Computed values

α-cristobalite SiO₂(101) surface with a single-silanol density of 4.9 nm⁻², reaction O-WCl3(OH)* + H2O → O-WCl2(OH)2* + HCl (co-reactant's ligand exchange; following O-H* + WCl5 → O-WCl4* + HCl and then O-WCl4* + H2O → O-WCl3(OH)* + HCl; the grafted W is bonded to one O and one OH of the surface), 1.63 nm² supercell by r²SCAN+rVV10 -> R(W-O) in the transition-state geometry, new bond 1.95 Å, R(H-O) in the transition-state geometry, new bond 0.98 Å, R(H-Cl) in the transition-state geometry, new bond 1.33 Å, TS bond length of the shorter of the two O–H bonds that are cleaved 1.60 Å, R(O-H) in the transition-state geometry, longer of the two bonds broken 1.76 Å, transition-state interatomic distance of the W–Cl bond broken in the reaction 3.33 Å